Computed values

MgSnS2 (Pmmm) | PET-OMat-S (machine-learned potential) (remark: without LO-TO splitting) | maximum zone-center phonon frequency (no LO-TO splitting): 304 1/cm
Cs₂Ag₂ZrSe₄ (C222) | DFT-PBEsol | formation energy: -1.00 eV per atom
Sr2CuF6 (Cmce), +1% uniaxial strain along [100] | DFT-r2SCAN | highest spin magnetic moment among all atomic sites: 0.750 Bohr magnetons | E(ε) − E(0): 0.389 meV/atom | σ (uniaxial, tension positive): 1.012 GPa
Y2Ga4AlBN8 (Amm2) | DFT-r2SCAN | computed bandgap: 1.65 eV